First-principles data

W₂Mo₂Se₃STe₄, atomically thin sheet, +1.5% in-plane biaxial strain by DFT-r2SCAN -> directional harmonic mean hole mass ⟨1/m_h*⟩⁻¹ 3.719 m0, E_strain 5.689 meV/atom, mean in-plane stress (σ_xx + σ_yy)/2 (negative in compression) 1.835 N/m
orthorhombic caustic soda, -1% uniaxial strain parallel to [100] by DFT-PBE (remark: doubtful) -> directional harmonic mean hole mass ⟨1/m_h*⟩⁻¹ 2.228 m0
Mg₃STe₂ [#119] by DFT-PBE (remark: doubtful) -> directional harmonic mean hole mass ⟨1/m_h*⟩⁻¹ 0.469 m0
SrAl₂HfO₆ [#155], at a pressure of 16 GPa by DFT-r2SCAN (remark: doubtful) -> directional harmonic mean hole mass ⟨1/m_h*⟩⁻¹ 1.104 m0
willemite-II trisilicon tetranitride, under +3.38% shear between [001] and [110] by DFT-PBE (remark: doubtful) -> directional harmonic mean hole mass ⟨1/m_h*⟩⁻¹ 1.262 m0
GaSc5N6 [P-6m2], -1.5% uniaxial strain along [0001] by DFT-PBEsol -> directional harmonic mean hole mass ⟨1/m_h*⟩⁻¹ 0.325 m0, E_strain 2.785 meV/atom, longitudinal stress in uniaxial tension (+) or compression (−) -4.689 GPa
chromium(III) vanadate-III, -0.5% uniaxial strain parallel to [001] by DFT-PBE (remark: doubtful) -> directional harmonic mean hole mass ⟨1/m_h*⟩⁻¹ 1.896 m0
ZrSn2S6 [C2/m], -0.75% biaxial strain in the (001) plane by DFT (LDA) -> directional harmonic mean hole mass ⟨1/m_h*⟩⁻¹ 1.067 m0